| Crystal | System | Theory | Remark | Result |
|---|---|---|---|---|
| interstitial O in a-InGaZnO4 at a reduced density of 5.24 g/cm³ | at a site where it rests at charge 0 as a peroxide ion, with O bonded to Ga at 1.93 Å, In at 2.14 Å, and O bonded to In at 2.24 Å, Zn at 2.31 Å, In at 2.31 Å, Fermi level at the conduction band minimum, against ½O2 | HISS | a learned potential made the glass; not checked against measurements, and a related check on crystals missed; a single hole may be bound too weakly; one site in one model | formation energy at charge -1 0.05 eV |
| V_N near the Si3N4/GaN interface on the polar faces of GaN | 4.0 Å into the amorphous Si3N4 from interface 2, the N face, (000-1), of GaN against Si3N4, at a site bonded to 3 Si, Fermi level at the VBM of GaN, against N2 molecules | HISS | one site in one model; not converged with the cell's size; not checked against measurements | formation energy of the defect with charge q = +3 -5.32 eV |
| BO on Al/Ir-terminated IrAl(110) | - | r²SCAN+rVV10//rev-vdW-DF2 | the same calculation in rev-vdW-DF2 missed its lab check | ΔE_form with BH3, H2O and H2 gases as the energy reference -2.38 eV |
| Al(acac) adsorbed on Mo(321) | acac: acetylacetonate | rev-vdW-DF2 | this method missed its lab check | formation energy referenced to solid Al and gas-phase CH4, H2O and H2 0.77 eV |